KS₂O₃ [Cc, #9], H interstitial
functional: HSE06 hybrid DFT
(+/0) level relative to the valence band maximum: 2.43 eV
(+/0) level's depth below the conduction band minimum: 2.69 eV
(0/-) level relative to the valence band maximum: 2.58 eV
(0/-) level's depth below the conduction band minimum: 2.54 eV

Tb₃WO₆(BO₃) [P6₃, #173], missing B atom
functional: r2SCAN with HSE06 band edges
remark: further charges may be stable; 4f levels left out
(-/3-) level relative to the valence band maximum: 2.71 eV
(-/3-) level's depth below the conduction band minimum: 2.15 eV

Sr2Sc2(B2O5)(BO3)2 [P-1], Li on Sr's site
functional: DD-RSH-CAM
remark: further charges may be stable
(0/-) level relative to the valence band maximum: 2.48 eV
(0/-) level's depth below the conduction band minimum: 6.23 eV

Ti₂RhIrAs₂ [Pm, #6], As-site N, Wyckoff position 1b at (0.12, 0.5, 0.88)
functional: HSE06 hybrid DFT
(0/-) level relative to the valence band maximum: 0.75 eV
(0/-) level's depth below the conduction band minimum: 0.98 eV
(-/2-) level relative to the valence band maximum: 0.97 eV
(-/2-) level's depth below the conduction band minimum: 0.75 eV
(2-/3-) level relative to the valence band maximum: 1.18 eV
(2-/3-) level's depth below the conduction band minimum: 0.54 eV

CaGa2O4 [P21/c], La on Ca's site, site 4e at -0.0 0.21 0.13
functional: HSE06 hybrid DFT
(+/0) level relative to the valence band maximum: 4.83 eV
(+/0) level's depth below the conduction band minimum: 0.05 eV

Ba₂ZnO₃ [C2/c, #15], missing O atom, 4e site (0, 0.0, 0.25)
functional: DD-RSH-CAM
remark: further charges may be stable
(2+/+) level relative to the valence band maximum: 3.10 eV
(2+/+) level's depth below the conduction band minimum: 2.69 eV
(+/0) level relative to the valence band maximum: 3.43 eV
(+/0) level's depth below the conduction band minimum: 2.36 eV

Si₂Se₃S [Cm, #8], Si-site Fe
functional: HSE06 hybrid DFT
(0/-) level relative to the valence band maximum: 0.77 eV
(0/-) level's depth below the conduction band minimum: 2.12 eV
(-/2-) level relative to the valence band maximum: 2.82 eV
(-/2-) level's depth below the conduction band minimum: 0.08 eV

perovskite LaTmO₃, La-site Zr
functional: r2SCAN with HSE06 band edges
remark: 4f levels left out
(+/0) level relative to the valence band maximum: 4.94 eV
(+/0) level's depth below the conduction band minimum: 1.51 eV
(2-/3-) level relative to the valence band maximum: 5.72 eV
(2-/3-) level's depth below the conduction band minimum: 0.72 eV

BaCaTe₄ [P4/nbm, #125], Te-site Se
functional: r2SCAN+rVV10 with HSE06 band edges
(0/-) level relative to the valence band maximum: 0.72 eV
(0/-) level's depth below the conduction band minimum: 0.13 eV

double perovskite Cs₂NaErCl₆, Cl-site O
functional: r2SCAN+rVV10 with HSE06 band edges
remark: 4f levels left out
(+/0) level relative to the valence band maximum: 1.71 eV
(+/0) level's depth below the conduction band minimum: 5.01 eV
(0/-) level relative to the valence band maximum: 2.38 eV
(0/-) level's depth below the conduction band minimum: 4.34 eV

monoclinic HfO2 [P21/c], interstitial F
functional: PBE0
remark: F_i(+1) can rearrange into a lower defect; the host may rearrange around F_i(0); F_i can rearrange into a lower defect
(+/0) level relative to the valence band maximum: 0.90 eV

DyMoO₄Cl [C2/m, #12], missing O atom, atomic position 4i: 0.46, 0, 0.2
functional: DD-RSH-CAM
remark: further charges may be stable; 4f levels left out
(2+/+) level relative to the valence band maximum: 2.70 eV
(2+/+) level's depth below the conduction band minimum: 2.53 eV
(+/0) level relative to the valence band maximum: 4.38 eV
(+/0) level's depth below the conduction band minimum: 0.85 eV